## V_Si defect near SiO2-covered Si(001) (model 3), depth 2.1 Å in Si (interface 1), site coordinated by 4 Si
HSE results
remark: one site in one model; the defect moves or rebonds away from this site; its rebonding leaves an atom further out short of a bond
net spin moment (charge state +1): 1 μB
shortest distance across the vacancy, Si-Si (charge state +1): 2.39 Å
largest Hirshfeld spin of one atom, on Si (charge state +1): 0.57 μB

## F-modified a-HfO2 (O → 2 F, 7.5 per nm²), initially bare, recoil ejection of HfF from the surface, 15.19 eV kick of the HfF group as a whole away from the surface along its normal, attached through 1 Hf-O and 5 Hf-F bonds, Hf 2.21 Å below the topmost atom, 1.19 nm² cell at 0 K, one trajectory, fragment = kicked atoms with any co-departing ligands, minus dropped ones
r2SCAN molecular dynamics results
remark: may be off, as the trajectory didn't conserve energy well; a learned potential made the glass
rise of the departing fragment (at 14.75 fs): 0.56 Å
rise of the departing fragment (at 27.58 fs): 1.00 Å
rise of the departing fragment (at 46.87 fs): 1.57 Å
rise of the departing fragment (at 65.16 fs): 2.02 Å
rise of the departing fragment (at 87.57 fs): 2.51 Å
rise of the departing fragment (at 116.18 fs): 3.02 Å

## wurtzite AlN with O on 6.25% of the anion sites and compensating vacancies on 2.08% of the cation sites, (0001) film at -1% biaxial strain, Al47N45O3 cell, uniform polarization reversal through the layered hexagonal structure
DFT-LDA results
remark: the same calculation in r2SCAN+rVV10 missed its lab check; real films switch at far lower fields
intrinsic coercive field from the path's steepest slope (forward): 41.6 MV/cm
intrinsic coercive field from the path's steepest slope (backward): 41.6 MV/cm

## SiO2/Al0.25Ga0.75N stack with interfaces on the polar Al0.25Ga0.75N faces, N atom (bonded to 1 Al at 1.83 Å and 3 Ga at 1.96 to 2.06 Å; 2.8 Å from the defect's centre; 1.2 Å into the Al0.25Ga0.75N from the interface at the metal face (0001) of Al0.25Ga0.75N) at a Ga dangling bond (backed by three N) with added F (charge 0; 0.2 Å into the Al0.25Ga0.75N from the interface at the metal face (0001) of Al0.25Ga0.75N) in a stack
r2SCAN ΔSCF on HSE06 geometries results
remark: atoms' shifts narrowly missed their lab check; one small model of the interface
core-level N 1s binding-energy shift (relative to the same atom without the defect): 0.39 eV

## amorphous In-Zn-O with In:Zn = 2:1, H atom (neighbours In at 1.87 Å (which has 5 O), In at 1.99 Å (5 O); nearest O at 2.45 and 2.66 Å) at an O vacancy holding one H (charge +1; as H on metal; the missing O was bonded to 4 In; nearest metals In at 1.9 Å, In at 2.1 Å, In at 2.4 Å, In at 2.6 Å and In at 3.3 Å)
LAK on r2SCAN geometries results
remark: such values missed their lab check, which had only other elements; a learned potential made the glass
quadrupole coupling C_Q of ²H: 0.060 MHz
field-gradient asymmetry η: 0.13

## amorphous phase of In-Ga-Zn-O with 1:3:6 cation stoichiometry, O atom (bonded to 1 Ga and 2 Zn; 3.36 Å from the defect) at an O vacancy holding one H (charge +1; as H on metal; the missing O was bonded to 4 Zn; nearest metals Zn at 1.8 Å, Zn at 2.1 Å, Zn at 2.7 Å, Zn at 2.8 Å and Ga at 3.5 Å)
r²SCAN results
remark: not checked against measurements; a learned potential made the glass; without the cell's charged background, about 0.2 eV higher per unit of positive charge; with the core hole its sign may differ
initial-state O 1s binding-energy shift (relative to its element's mean in the defect-free film): -0.32 eV
initial-state O 1s binding-energy shift (relative to the same atom without the defect): 0.13 eV

## In1 P1, vacancy-yttrium pair (V_{In}–Y_{In}), lowest-energy state along the hop path
GGA-PBEsol results
remark: a rival form or path lies close; the same calculation in r2SCAN missed its lab check
relaxation volume (charge -3, Fermi level at the valence band top): -18.7 Å³
relaxation volume (charge -3, Fermi level at the conduction band bottom): -57.3 Å³

## cubic BN, vacancy on the nitrogen sublattice (V_{N}), M_tot = 1 μ_B at q = +2, M_tot = 0 μ_B at q = +1
HISS results
mass-weighted displacement ΔQ between the charge states (+2/+1): 1.03 amu^½ Å
largest displacement of an atom between the charge states (+2/+1): 0.15 Å

## I adsorbed on clean Nb(110), coverage 13.0 nm⁻², surface area of 0.92 nm² per cell
r2SCAN+rVV10 results
remark: a rebuilt layer, which a real surface needn't reach
mean Bader charge before the modification (lifted surface Nb bonded to 5 I of the added atoms): -0.10 e
mean Bader charge after the modification (lifted surface Nb bonded to 5 I of the added atoms): 0.96 e
mean length of the intact back bonds to Nb before the modification (lifted surface Nb bonded to 5 I of the added atoms): 2.846 Å
mean length of the intact back bonds to Nb after the modification (lifted surface Nb bonded to 5 I of the added atoms): 3.065 Å

## RuTi [Pm-3m], Li migration by the vacancy mechanism, on Ru's site, paired with a vacancy of Ru
r²SCAN results
Bader charge of Li (at the transition state): 0.81 e
magnetic moment of Li (at the transition state): 0 μB
relaxation volume (at the transition state): 2.2 Å³
shortest Li-Ti distance (at the transition state): 2.63 Å
shortest Li-Ru distance (at the transition state): 2.99 Å

## amorphous phase of In-Ga-Zn-O with 10:1:1 cation stoichiometry, O atom (of a hydroxyl; neighbours In at 2.14 Å (which has 6 O), In at 2.20 Å (5 O), In at 2.39 Å (6 O); H at 0.974 Å; 0.97 Å from the defect) at an O vacancy holding two H (charge +2; as one H on metal and a hydroxyl; the missing O was bonded to 2 In and 1 Ga; nearest metals Ga at 1.8 Å, In at 2.0 Å, In at 2.3 Å, In at 3.2 Å and In at 3.5 Å)
LAK on r2SCAN geometries results
remark: such values missed their lab check; a learned potential made the glass
quadrupole coupling C_Q of ¹⁷O: -6.39 MHz
field-gradient asymmetry η: 0.51

## nitrided SiO2 on the (11-20) face of 4H-SiC, Si atom (bonded to 1 H at 1.79 Å and 3 C at 1.83 to 1.86 Å; bonded to the added H; 3.9 Å into the 4H-SiC from the interface) at interstitial H (charge +1; 3.3 Å into the 4H-SiC from the interface) in a stack
HSE results
remark: one small model of the interface
intrinsic-atomic-orbital (IAO) charge of Si (ground state): 1.11 e

## CH3CH2CH2CH* dissociation to CH3CH2CH2C* + H* at the (100) surface of iridium
harmonic transition-state theory on optB88-vdW//rev-vdW-DF2 results
remark: the same calculation in rev-vdW-DF2 missed its lab check on barriers
log10 of the forward rate constant in s⁻¹ (200 °C): 11.4
log10 of the forward rate constant in s⁻¹ (300 °C): 11.6
log10 of the forward rate constant in s⁻¹ (400 °C): 11.8
log10 of the backward rate constant in s⁻¹ (300 °C, per site at unit coverages): 4.4

## α-cristobalite SiO2(101) with 4.9 single silanols per nm², etch step (*O)2TiF2 + HCl(g) → (*O)TiClF2 + *OH (HCl breaking the Ti-O back bond; once the site has reacted with 1 HF; Ti in place of the reacting Si atom; the site also has a dative bond to *OH), 1.63 nm² cell
rev-vdW-DF2//r2SCAN+rVV10 results
remark: r2SCAN+rVV10 missed its lab check on barriers
reverse barrier: 0.31 eV

## the aqueous oxidation of the Si-Si bond of Si(OH)3-SiH(SiH3)2 (a cluster model of silicon) by H2O2, 3 further explicit waters, etchant at 1 mol/L, multistep oxidation
LC-ωPBE-D3(BJ)/SMD//B3LYP-D4 results
remark: this method missed its lab check
Gibbs energy of the reactant complex relative to the separated reactants (25 °C): 20.6 kJ/mol
Gibbs energy of the first intermediate relative to the separated reactants (adduct, 25 °C): 78.3 kJ/mol
Gibbs energy of the second transition state relative to the separated reactants (H transfer, 25 °C): 79.9 kJ/mol
Gibbs energy of the second intermediate relative to the separated reactants (adduct, 25 °C): 61.0 kJ/mol
Gibbs energy of the third transition state relative to the separated reactants (Si-O forms, Si-Si breaks, O-O breaks and 2 H transfers, 25 °C): 125.3 kJ/mol
Gibbs energy of the product complex relative to the separated reactants (25 °C): -503.8 kJ/mol

## Ga1 N1, lithium-manganese pair (Li_{i}–Mn_{Ga}), charge +1, spin 2, about C1 symmetry, nucleus: N with 1 Li at 1.93 Å, 3 Ga at 1.95 to 1.99 Å and 1 Mn at 2.13 Å, 2.13 Å from the atom with the most spin
PBEsol on HSE06 geometries results
isotropic ¹⁴N hyperfine coupling a: 5.60 MHz
axial ¹⁴N hyperfine coupling b (A∥ = a + 2b): 0.67 MHz
quadrupole coupling eQVzz/h of ¹⁴N: -0.77 MHz
net spin on the atom (in its Voronoi cell): 0.083 electrons